First-principles data

r2SCAN+rVV10 predicts that CsAg₂SbCl₆ (R3) has a valence-band separation Ev1 − Ev2 of 0.00 eV.
r2SCAN+rVV10 gives K₂MgSnSe₄ (I4̄2m) a valence-band separation Ev1 − Ev2 of 0.00 eV.
r2SCAN predicts that RaPdPoO₆ (P312) has a valence-band separation Ev1 − Ev2 of 0.08 eV.
r2SCAN gives Bi3AuO6 (P2/m) a valence-band separation Ev1 − Ev2 of 0.07 eV.
r2SCAN gives Li2PbSiSe3S (Cm) a valence-band separation Ev1 − Ev2 of 0.24 eV.
r2SCAN predicts that Ca2AgScSe4 (P2/m) has a valence-band separation Ev1 − Ev2 of 0.27 eV.
r2SCAN predicts that HfTiO4 (P21212) has a valence-band separation Ev1 − Ev2 of 0.04 eV.
r2SCAN predicts that In₂S₃ (P2₁/m) has a valence-band separation Ev1 − Ev2 of 0.00 eV.
r2SCAN+rVV10 predicts that KBiP₂S₇ (P2₁/c) has a valence-band separation Ev1 − Ev2 of 0.00 eV.
r2SCAN gives Ba2Sr3CaMg2Si4O16 (Pm) a valence-band separation Ev1 − Ev2 of 0.00 eV.
r2SCAN+rVV10 predicts that BiMgInBr₆ (P3̄1c) has a valence-band separation Ev1 − Ev2 of 0.24 eV.
r2SCAN predicts that scheelite-type NaTcO₄ has a valence-band separation Ev1 − Ev2 of 0.00 eV.
r2SCAN gives CaMg₂AsP (P3m1) a valence-band separation Ev1 − Ev2 of 0.01 eV.
r2SCAN gives NaTbO2 (I41/amd) a valence-band separation Ev1 − Ev2 of 0.00 eV.
r2SCAN+rVV10 predicts that C₁₁H₁₉ClNNbOSi (P1̄) has a valence-band separation Ev1 − Ev2 of 0.05 eV.
r2SCAN gives CaZr2TeO8 (Cmmm) a valence-band separation Ev1 − Ev2 of 0.50 eV.
r2SCAN gives Rb₂BeO₂ (P2₁/c) a valence-band separation Ev1 − Ev2 of 0.00 eV.
r2SCAN+rVV10 predicts that Ag₃InAl₂Se₆ (I4̄) has a valence-band separation Ev1 − Ev2 of 0.01 eV.
r2SCAN predicts that La2ZrO5 (Pnma) has a valence-band separation Ev1 − Ev2 of 0.00 eV.
r2SCAN gives PmTb₂HoN₄ (P2/m) a valence-band separation Ev1 − Ev2 of 0.00 eV.
r2SCAN+rVV10 predicts that Pb₃I₄Br₂ (R3̄m) has a valence-band separation Ev1 − Ev2 of 0.25 eV.
r2SCAN+rVV10 predicts that C₁₇H₁₄O₃ (Cmc2₁) has a valence-band separation Ev1 − Ev2 of 0.00 eV.
r2SCAN predicts that Na2UO4 (Pccn) has a valence-band separation Ev1 − Ev2 of 0.00 eV.
r2SCAN predicts that Pr₄NdN₅ (I4) has a valence-band separation Ev1 − Ev2 of 0.00 eV.
r2SCAN predicts that RaCeN2 (P63/mmc) has a valence-band separation Ev1 − Ev2 of 0.34 eV.
r2SCAN predicts that CuMg14AlO16 (Pmmm) has a valence-band separation Ev1 − Ev2 of 1.08 eV.
r2SCAN+rVV10 predicts that Na₃Ba₃Bi₂As (P6̄2m) has a valence-band separation Ev1 − Ev2 of 0.35 eV.
r2SCAN gives SrZnAs2O7 (P21/c) a valence-band separation Ev1 − Ev2 of 0.00 eV.
r2SCAN+rVV10 gives BaIn₂Br₆ (R3) a valence-band separation Ev1 − Ev2 of 0.98 eV.
r2SCAN predicts that double perovskite Ba₂LuTaO₆ has a valence-band separation Ev1 − Ev2 of 0.00 eV.
r2SCAN+rVV10 gives Ba₂PbUS₆ (C2/m) a valence-band separation Ev1 − Ev2 of 0.52 eV.
r2SCAN predicts that Sr2Sn (Pnma) has a valence-band separation Ev1 − Ev2 of 0.11 eV.